Simulation summary

Calculations on As-substituted 3C-SiC (F-43m, 0.926% of the C sublattice, dopant concentration 4.5×10²⁰ cm⁻³) (periodic neutral impurities, r2SCAN lattice of the undoped host, spin-orbit coupling neglected) with TASK on r2SCAN geometries (remark: not checked against measurements) yield a change in energy on doping of the lowest level arising from the conduction band edge splitting of -0.158 eV, a spectral weight of the lowest level of the split conduction band edge of 33 %, a doping-induced shift of the second-lowest level of the split conduction band edge of 0.001 eV and a spectral weight of the second-lowest CBM-derived level of 67 %.
Calculations on β-Ga2O3 (C2/m) with W on 1.67% of the Ga sites (6.3×10²⁰ cm⁻³) (periodic array of neutral dopants, site beside 6 O, at the undoped r2SCAN lattice, site symmetry m, no spin-orbit coupling) with r²SCAN (remark: not checked against measurements; dopant states pin the Fermi level, so the carrier count is an estimate) yield an energy shift upon doping of the lowest majority-spin level of the split conduction band minimum of -0.183 eV, a majority-spin spectral weight of the lowest CBM sublevel of 11 %, an energy shift upon doping of the second-lowest majority-spin level of the split conduction band minimum of 0.043 eV and a spectral weight of the second-lowest level into which the conduction band edge splits (majority spin) of 86 %.
With LAK on r2SCAN geometries, we obtain for Te-doped Ge (Fd-3m, 8.1×10²⁰ cm⁻³, 1.85 at.% substitutional Te) (periodic neutral impurities, r2SCAN lattice of the undoped host, spin-orbit coupling neglected, conduction band minimum taken at the L point) (remark: not checked against measurements) a change in energy on doping of the lowest level arising from the conduction band edge splitting of -0.199 eV, a spectral weight of the lowest level of the split conduction band edge of 82 %, a doping-induced shift of the second-lowest level of the split conduction band edge of 0.318 eV and a spectral weight of the second-lowest CBM-derived level of 16 %.
Calculations on As-doped 4H-SiC (P6₃mc, 1.0×10²¹ cm⁻³, 2.08% of C sites substituted) (periodically repeated neutral dopants, h site coordinated by 4 Si, r2SCAN lattice constants of the pristine host, site symmetry 3m, no SOC) with TASK on r2SCAN geometries (remark: not checked against measurements; another form is close in energy, and other methods may prefer it) yield a change in energy on doping of the lowest level arising from the conduction band edge splitting of -0.388 eV, a spectral weight of the lowest level of the split conduction band edge of 27 %, a doping-induced shift of the second-lowest level of the split conduction band edge of -0.006 eV and a spectral weight of the second-lowest CBM-derived level of 71 %.
With TASK on r2SCAN geometries, we obtain for Te-substituted 3C-SiC (F-43m, 1.56% of the C sublattice, dopant concentration 7.6×10²⁰ cm⁻³) (periodic neutral impurities, r2SCAN lattice of the undoped host, spin-orbit coupling neglected) (remark: not checked against measurements) a change in energy on doping of the lowest level arising from the conduction band edge splitting of -0.555 eV, a spectral weight of the lowest level of the split conduction band edge of 31 %, a doping-induced shift of the second-lowest level of the split conduction band edge of 0.008 eV and a spectral weight of the second-lowest CBM-derived level of 66 %.
With HSE06 on r2SCAN geometries, we obtain for Ge (Fd-3m) with C on 3.12% of the Ge sites (1.4×10²¹ cm⁻³) (periodic array of neutral dopants, at the undoped r2SCAN lattice, no spin-orbit coupling, conduction band edge taken at L) (remark: not checked against measurements) a change in energy on doping of the lowest level arising from the conduction band edge splitting of -0.463 eV, a spectral weight of the lowest level of the split conduction band edge of 22 %, a doping-induced shift of the second-lowest level of the split conduction band edge of -0.063 eV and a spectral weight of the second-lowest CBM-derived level of 69 %.
Calculations on 3C-SiC (F-43m) with Al on 6.25% of the C sites (3.0×10²¹ cm⁻³) (periodic array of neutral dopants, at the undoped r2SCAN lattice, no spin-orbit coupling) with LAK on r2SCAN geometries (remark: not checked against measurements; its carriers are neither clearly free nor bound; the conduction band edge is ill-defined) yield a doping-induced energy shift of the lowest sublevel of the split minority-spin conduction band minimum of -0.407 eV, a minority-spin spectral weight of the lowest CBM sublevel of 27 %, an energy shift on doping of the second-lowest component of the split conduction band minimum in the minority-spin channel of 0.155 eV and a share of the conduction-band-edge spectral weight in its second-lowest split component (minority spin) of 66 %.
Calculations on heavily doped SiGe (F-43m) with 3.12% substitution of Si by Tl ([Tl] = 7.3×10²⁰ cm⁻³) (chemically ordered alloy, periodic neutral impurities, r2SCAN lattice of the undoped host, spin-orbit coupling neglected) with LAK on r2SCAN geometries (remark: not checked against measurements) yield a change in energy on doping of the lowest level arising from the conduction band edge splitting of 0.040 eV, a spectral weight of the lowest level of the split conduction band edge of 89 %, a doping-induced shift of the second-lowest level of the split conduction band edge of 0.169 eV and a spectral weight of the second-lowest CBM-derived level of 8 %.
Calculations on InP (F-43m) with S on 3.7% of the P sites (7.3×10²⁰ cm⁻³) (periodic array of neutral dopants, at the undoped r2SCAN+rVV10 lattice, no spin-orbit coupling) with TASK on r2SCAN geometries (remark: not checked against measurements) yield a change in energy on doping of the lowest level arising from the conduction band edge splitting of -0.181 eV, a spectral weight of the lowest level of the split conduction band edge of 86 %, a doping-induced shift of the second-lowest level of the split conduction band edge of 0.382 eV and a spectral weight of the second-lowest CBM-derived level of 13 %.
With LAK on r2SCAN geometries, we obtain for heavily doped InP (F-43m) with 3.7% substitution of In by Si ([Si] = 7.3×10²⁰ cm⁻³) (neutral dopant repeated periodically, cell clamped at the dopant-free r2SCAN+rVV10 lattice, SO coupling ignored) (remark: not checked against measurements) a change in energy on doping of the lowest level arising from the conduction band edge splitting of -0.244 eV, a spectral weight of the lowest level of the split conduction band edge of 73 %, a doping-induced shift of the second-lowest level of the split conduction band edge of 0.381 eV and a spectral weight of the second-lowest CBM-derived level of 25 %.
With r²SCAN, we obtain for 4H-SiC (P63mc) with Ga on 2.08% of the Si sites (1.0×10²¹ cm⁻³) (periodic array of neutral dopants, site beside 4 C (hexagonal), at the undoped r2SCAN lattice, site symmetry 3m, no spin-orbit coupling) (remark: not checked against measurements; another form is close in energy, and other methods may prefer it) a change in energy on doping of the lowest level arising from the conduction band edge splitting of 0.057 eV, a spectral weight of the lowest level of the split conduction band edge of 87 %, a doping-induced shift of the second-lowest level of the split conduction band edge of 0.251 eV and a spectral weight of the second-lowest CBM-derived level of 12 %.
With TASK on r2SCAN geometries, we obtain for hexagonal SiC (4H, P6₃mc) containing 7.6×10²⁰ Al atoms/cm³ in place of 1.56% of the C atoms (periodically repeated neutral dopants, h site coordinated by 4 Si, r2SCAN lattice constants of the pristine host, site symmetry 3m, no SOC) (remark: not checked against measurements; another form is close in energy, and other methods may prefer it) a doping-induced energy shift of the lowest sublevel of the split minority-spin conduction band minimum of -0.103 eV, a minority-spin spectral weight of the lowest CBM sublevel of 30 %, an energy shift on doping of the second-lowest component of the split conduction band minimum in the minority-spin channel of 0.033 eV and a share of the conduction-band-edge spectral weight in its second-lowest split component (minority spin) of 66 %.
With HSE06 on r2SCAN geometries, we obtain for InGaZnO4 (R3m) with W on 25% of the Zn sites (3.1×10²¹ cm⁻³) (crystal with Ga and Zn in separate layers, periodic array of neutral dopants, at the undoped r2SCAN lattice, site symmetry m, no spin-orbit coupling) (remark: not checked against measurements; another form is close in energy, and other methods may prefer it) an energy shift upon doping of the lowest majority-spin level of the split conduction band minimum of -0.760 eV, a majority-spin spectral weight of the lowest CBM sublevel of 62 %, an energy shift upon doping of the second-lowest majority-spin level of the split conduction band minimum of -0.254 eV, a spectral weight of the second-lowest level into which the conduction band edge splits (majority spin) of 24 %, a shift on doping of the third-lowest level into which the conduction band edge splits (majority spin) of 1.051 eV and a spectral weight of the third-lowest level into which the conduction band edge splits (majority spin) of 11 %.
With LAK on r2SCAN+rVV10 geometries, we obtain for 2H-WSe2 (P63/mmc) with N on 1.56% of the Se sites (5.0×10²⁰ cm⁻³) (bulk layered crystal, periodic array of neutral dopants, at the undoped r2SCAN+rVV10 lattice, no spin-orbit coupling) (remark: not checked against measurements; its carriers are neither clearly free nor bound) a doping-induced energy shift of the lowest sublevel of the split minority-spin conduction band minimum of 0.044 eV, a minority-spin spectral weight of the lowest CBM sublevel of 80 %, an energy shift on doping of the second-lowest component of the split conduction band minimum in the minority-spin channel of 0.163 eV and a share of the conduction-band-edge spectral weight in its second-lowest split component (minority spin) of 13 %.
Calculations on Sb-doped InGaZnO4 (R3m, 25% of In sites substituted, 3.1×10²¹ cm⁻³) (gallium and zinc occupying different crystal layers, neutral dopant superlattice, r2SCAN cell parameters of the undoped host, SOC excluded) with r²SCAN (remark: not checked against measurements; the conduction band edge is ill-defined) yield a change in energy on doping of the lowest level arising from the conduction band edge splitting of -1.110 eV, a spectral weight of the lowest level of the split conduction band edge of 59 %, a doping-induced shift of the second-lowest level of the split conduction band edge of 1.100 eV and a spectral weight of the second-lowest CBM-derived level of 37 %.
Calculations on InGaZnO4 (R3m) with Sn on 25% of the Zn sites (3.1×10²¹ cm⁻³) (crystal with Ga and Zn in separate layers, periodic array of neutral dopants, at the undoped r2SCAN lattice, no spin-orbit coupling) with HSE06 on r2SCAN geometries (remark: not checked against measurements; the conduction band edge is ill-defined) yield a change in energy on doping of the lowest level arising from the conduction band edge splitting of -1.210 eV, a spectral weight of the lowest level of the split conduction band edge of 74 %, a doping-induced shift of the second-lowest level of the split conduction band edge of 1.598 eV and a spectral weight of the second-lowest CBM-derived level of 25 %.
With r²SCAN, we obtain for β-Ga2O3:W (C2/m) with [W] = 1.6×10²¹ cm⁻³ (4.17% of the Ga sites) (neutral dopant in a periodic supercell, site coordinated by 6 O, undoped r2SCAN lattice parameters, C_s site symmetry, without SOC) (remark: not checked against measurements; dopant states pin the Fermi level, so the carrier count is an estimate) an energy shift upon doping of the lowest majority-spin level of the split conduction band minimum of -0.185 eV, a majority-spin spectral weight of the lowest CBM sublevel of 16 %, an energy shift upon doping of the second-lowest majority-spin level of the split conduction band minimum of 0.102 eV and a spectral weight of the second-lowest level into which the conduction band edge splits (majority spin) of 80 %.
With TASK on r2SCAN geometries, we obtain for heavily thallium-doped germanium (Fd-3m, 3.12% of sites substituted, 1.4×10²¹ cm⁻³) (periodic neutral impurities, r2SCAN lattice of the undoped host, spin-orbit coupling neglected, conduction band minimum taken at the L point) (remark: not checked against measurements) a change in energy on doping of the lowest level arising from the conduction band edge splitting of 0.049 eV, a spectral weight of the lowest level of the split conduction band edge of 71 %, a doping-induced shift of the second-lowest level of the split conduction band edge of 0.286 eV and a spectral weight of the second-lowest CBM-derived level of 21 %.
With r²SCAN, we obtain for C2/m β-Ga2O3 with 1.67% Sb substitution on the Ga sublattice (6.3×10²⁰ dopants/cm³) (neutral dopant in a periodic supercell, site coordinated by 6 O, undoped r2SCAN lattice parameters, C_s site symmetry, without SOC) (remark: not checked against measurements; another form is close in energy, and other methods may prefer it; the conduction band edge is ill-defined) a change in energy on doping of the lowest level arising from the conduction band edge splitting of -0.874 eV, a spectral weight of the lowest level of the split conduction band edge of 32 %, a doping-induced shift of the second-lowest level of the split conduction band edge of 0.302 eV and a spectral weight of the second-lowest CBM-derived level of 67 %.
With LAK on r2SCAN geometries, we obtain for Nb-doped InGaZnO4 (R3m, 11.1% of In sites substituted, 1.4×10²¹ cm⁻³) (ordered uncharged dopants of point symmetry m, crystal with separate gallium and zinc layers, r2SCAN-optimized lattice of the undoped material, spin-orbit effects ignored) (remark: not checked against measurements; another form is close in energy, and other methods may prefer it) an energy shift upon doping of the lowest majority-spin level of the split conduction band minimum of 0.010 eV, a majority-spin spectral weight of the lowest CBM sublevel of 82 %, an energy shift upon doping of the second-lowest majority-spin level of the split conduction band minimum of 0.378 eV and a spectral weight of the second-lowest level into which the conduction band edge splits (majority spin) of 16 %.
With HSE06 on r2SCAN geometries, we obtain for SiC (polytype 3C, space group F-43m, dopant N, Si-site dopant occupancy 3.12%, concentration 1.5×10²¹ cm⁻³) (neutral dopant in a 3m configuration, repeated periodically, cell clamped at the dopant-free r2SCAN lattice, SO coupling ignored) (remark: not checked against measurements) a doping-induced energy shift of the lowest sublevel of the split minority-spin conduction band minimum of 0.009 eV, a minority-spin spectral weight of the lowest CBM sublevel of 26 %, an energy shift on doping of the second-lowest component of the split conduction band minimum in the minority-spin channel of 0.153 eV and a share of the conduction-band-edge spectral weight in its second-lowest split component (minority spin) of 65 %.
Calculations on substitutionally doped 2H-MoSe2 (P63/mmc, Nb on Mo, site fraction 12.5%, N_Nb = 2.0×10²¹ cm⁻³) (layered bulk, neutral dopants in a periodic supercell, undoped r2SCAN+rVV10 lattice parameters, without SOC) with HSE06 on r2SCAN+rVV10 geometries (remark: not checked against measurements) yield a doping-induced energy shift of the lowest sublevel of the split minority-spin conduction band minimum of 0.086 eV, a minority-spin spectral weight of the lowest CBM sublevel of 82 %, an energy shift on doping of the second-lowest component of the split conduction band minimum in the minority-spin channel of 0.211 eV and a share of the conduction-band-edge spectral weight in its second-lowest split component (minority spin) of 12 %.
With HSE06 on r2SCAN geometries, we obtain for Sb-substituted 3C-SiC (F-43m, 1.56% of the C sublattice, dopant concentration 7.6×10²⁰ cm⁻³) (periodic neutral impurities, r2SCAN lattice of the undoped host, spin-orbit coupling neglected) (remark: not checked against measurements) a change in energy on doping of the lowest level arising from the conduction band edge splitting of -0.324 eV, a spectral weight of the lowest level of the split conduction band edge of 32 %, a doping-induced shift of the second-lowest level of the split conduction band edge of 0.005 eV and a spectral weight of the second-lowest CBM-derived level of 66 %.
With LAK on r2SCAN geometries, we obtain for heavily antimony-doped germanium (Fd-3m, 3.12% of sites substituted, 1.4×10²¹ cm⁻³) (periodic neutral impurities, r2SCAN lattice of the undoped host, spin-orbit coupling neglected, conduction band minimum taken at the L point) (remark: not checked against measurements) a change in energy on doping of the lowest level arising from the conduction band edge splitting of -0.147 eV, a spectral weight of the lowest level of the split conduction band edge of 25 %, a doping-induced shift of the second-lowest level of the split conduction band edge of -0.078 eV and a spectral weight of the second-lowest CBM-derived level of 75 %.